## tetragonal ordered AlSb0.5As0.5 [P-4m2, no. 115], Ti_{Al} defect, chemically ordered alloy
r2SCAN+rVV10 results
Bader charge of the Ti atom in charge state +1: 1.46 e
Bader charge of the Ti atom in charge state 0: 1.38 e
Bader charge of the Ti atom in charge state -1: 1.21 e

## cubic ordered Ga0.75Al0.25P [P-43m, no. 215], Ti_{Ga} defect, chemically ordered alloy
r²SCAN results
Bader charge of the Ti atom in charge state +1: 1.65 e
Bader charge of the Ti atom in charge state 0: 1.53 e
Bader charge of the Ti atom in charge state -1: 1.35 e